| Compound | Case | Method | Remark | Result |
|---|---|---|---|---|
| non-crystalline In–Ga–Zn oxide with [In]:[Ga]:[Zn] = 4:2:3 | Zn atom (bonded to 4 O; 2.89 Å from the defect) at an O vacancy with one H 3.4 Å away (charge -1; as H on metal; the missing O was bonded to 1 In, 1 Ga and 2 Zn; the metals nearest to the vacant site are In at 1.4 Å, In at 2.1 Å, In at 2.1 Å, Zn at 3.0 Å and Ga at 3.4 Å) | LAK on r²SCAN geometries | such values missed their lab check; a learned potential made the glass; metals trap two of the electrons, and in HSE06 such forms are almost never as stable as charge +1 | zinc-67 quadrupolar coupling C_Q 37.8 MHz |
| In-Zn-O in the amorphous phase (In:Zn at. ratio 1:2) | Zn atom (neighbours O at 1.94, 1.95, 2.01, 2.35 and 2.41 Å; nearest metal Zn at 3.00 Å; 2.47 Å from the defect) at interstitial H (charge +1; as a hydroxyl; nearest metals Zn at 2.4 Å, Zn at 2.5 Å, Zn at 2.5 Å, In at 2.6 Å and Zn at 2.6 Å) | HSE06 on r²SCAN geometries | such values missed their lab check; a learned potential made the glass | zinc-67 quadrupolar coupling C_Q 39.1 MHz; EFG asymmetry parameter η 0.28 |
| Ga-Zn-O in the amorphous phase (Ga:Zn at. ratio 1:1) | Zn atom (bonded to 4 O; 3.90 Å from the defect) at an O vacancy (charge +2; the missing O was bonded to 2 Ga and 1 Zn; nearest metals Zn at 1.5 Å, Ga at 2.1 Å, Ga at 2.9 Å, Zn at 3.1 Å and Ga at 3.3 Å) | r²SCAN | such values missed their lab check; a learned potential made the glass; includes a lasting rearrangement of the glass | zinc-67 quadrupolar coupling C_Q 36.3 MHz; EFG asymmetry parameter η 0.57 |
| amorphous In-Zn oxide (In:Zn = 1:3) | Zn atom (bonded to 4 O; 3.83 Å from the defect) at an O vacancy (charge +2; the missing O was bonded to 2 In and 1 Zn; nearest metals In at 2.4 Å, In at 2.4 Å, Zn at 2.7 Å, Zn at 3.0 Å and Zn at 3.4 Å) | LAK on r²SCAN geometries | such values missed their lab check; a learned potential made the glass | zinc-67 quadrupolar coupling C_Q -32.3 MHz |
| non-crystalline In–Ga–Zn oxide with [In]:[Ga]:[Zn] = 1:3:6 | Zn atom (bonded to 4 O; 3.08 Å from the defect) at interstitial H (charge -1; as H on metal; nearest metals Zn at 1.7 Å, Ga at 1.7 Å, Zn at 2.5 Å, Zn at 2.9 Å and Zn at 3.1 Å) | LAK on r²SCAN geometries | such values missed their lab check; a learned potential made the glass; usually not the lowest form at this charge | zinc-67 quadrupolar coupling C_Q -7.2 MHz |
| Ga-Zn-O in the amorphous phase (Ga:Zn at. ratio 2:1) | Zn atom (bonded to 4 O at 1.93 to 2.09 Å), pristine structure from quench run 5 | HSE06 on r²SCAN geometries | such values missed their lab check; a learned potential made the glass | zinc-67 quadrupolar coupling C_Q 24.0 MHz |
| non-crystalline In–Ga–Zn oxide with [In]:[Ga]:[Zn] = 5:1:6 | Zn atom (bonded to 5 O at 1.99 to 2.27 Å) (the lower in coupling of 2 such), pristine structure from quench run 6 | r²SCAN | such values missed their lab check; a learned potential made the glass | zinc-67 quadrupolar coupling C_Q 13.0 MHz; EFG asymmetry parameter η 0.69 |
| amorphous In-Zn oxide (In:Zn = 5:1) | Zn atom (bonded to 4 O; 3.24 Å from the defect) at interstitial H (charge +1; as a hydroxyl; nearest metals In at 2.5 Å, In at 2.6 Å, In at 2.7 Å, In at 2.8 Å and In at 3.2 Å) | r²SCAN | such values missed their lab check; a learned potential made the glass | zinc-67 quadrupolar coupling C_Q -13.5 MHz; EFG asymmetry parameter η 0.76 |